Calculated properties

Compound & Space group & System & Theory & Remark & Result \\
\hline
Hf4InSn & P4/mcc & (101) surface, 6.5 Å film & DFT-PBEsol & - & surface energy γ 1.6 J/m^2 \\
FeRh2S4 & I41/amd & - & DFT-r2SCAN & - & a-axis lattice constant 6.785 angstrom; length of lattice vector c 9.596 angstrom \\
Hf$_{2}$Si & I4/mcm, no. 140 & - & DFT-HSE06 & - & density of states within about 0.4 eV of the Fermi energy 0.300 states/eV per atom \\
Ga$_{3}$Pd$_{2}$RhMg$_{3}$ & P$\bar{6}$2m, no. 189 & Cu-on-Mg substitution (Cu$_{Mg}$), 1 in 9 & DFT (LDA) & doubtful: it includes the strain energy of another functional's geometry & substitution energy 1.0 eV \\
Al$_{3}$In$_{5}$As$_{8}$ & Cm, no. 8 & neutral In vacancy (V$_{In}$) (site 2 of 5), 32-atom cell & DFT-PBEsol & doubtful & total magnetic moment per cell 0.080 Bohr magnetons; largest atomic spin magnetic moment 0.021 Bohr magnetons \\
GaBAs2 & P3m1 & (11-20) surface, 14.6 Å film & PET-OMat-S+D3(BJ) (machine-learned potential) & - & surface energy γ 0.5 J/m^2 \\
Pb6SSeTe4 & P1 & neutral Pb-on-Te antisite (site 4 of 4), 36-atom cell, from the pure elements & DFT-r2SCAN & doubtful & E$_{form}$ 2.2 eV \\
CuHfSi$_{2}$ & P4/nmm, no. 129 & (100) surface plane, 9.1 Å film & DFT-r2SCAN & - & E$_{vac}$ − E$_{F}$ 4.5 eV \\
NiNa$_{2}$KO$_{2}$ & I4/mmm, no. 139 & Fe-on-Ni substitution (Fe$_{Ni}$), 1 in 5 & DFT-PBEsol & doubtful: two programs disagree under PBEsol & density of states within about 0.4 eV of the Fermi energy 0.399 states/eV per atom \\
LaAuSb & P63/mmc & As substituting for Sb, 1 in 12 & DFT-r2SCAN & - & a-axis lattice constant 4.672 angstrom; length of lattice vector c 17.08 angstrom; doped-site bond distance d$_{avg}$, averaged over the 3 nearest neighbours 2.755 angstrom; change in average atomic volume -0.909 % \\
MoSi2-type Ti2Pd & I4/mmm & In substituting for Ti, 1 in 18 & MACE-MPA-0 (machine-learned potential) & - & substitution energy 0.2 eV \\
BaAu$_{2}$GeSn & P4/nmm, no. 129 & neutral Ge vacancy (V$_{Ge}$), 30-atom cell & DFT-PBEsol & - & density of states within about 0.4 eV of the Fermi energy 0.440 states/eV per atom \\
SbSeCl & C2/m, no. 12 & nanosheet, 4 layers & rVV10 & - & electron affinity 5.3 eV \\
Si$_{3}$GeSn$_{2}$ & P3m1, no. 156 & neutral Si vacancy (V$_{Si}$) (site 6 of 6), 36-atom cell, from the pure elements & DFT-r2SCAN & doubtful: a label or description may not fit the structure that was computed & E$_{form}$ 1.5 eV \\
Ni4CuSe8 & F-43m & (001) surface, 14.8 Å film & DFT-HSE06 & doubtful: it includes the strain energy of another functional's geometry & surface energy γ 0.3 J/m^2 \\
MgAl2Se4 & I-4 & neutral Al interstitial, 35-atom cell & PBEsol+D3(BJ) & - & total magnetic moment per cell 0.926 Bohr magnetons; largest atomic spin magnetic moment 0.115 Bohr magnetons \\